Calculated properties

Compound & Case & Method & Remark & Initial-state O 1s binding-energy shift (relative to its element's mean in the defect-free film) [eV] & Initial-state O 1s binding-energy shift (relative to the same atom without the defect) [eV] \\
\hline
amorphous InGaZnO4 & O atom (bonded to 1 Ga and 2 Zn; 2.84 Å from the defect) at interstitial H (charge -1; as H on metal; nearest metals Ga at 1.6 Å, In at 2.1 Å, In at 2.7 Å, Zn at 3.3 Å and In at 3.4 Å) & r2SCAN & not checked against measurements; a learned potential made the glass; usually not the lowest form at this charge; without the cell's charged background, about 0.2 eV higher per unit of positive charge; with the core hole its sign may differ & -0.38 & 0.09 \\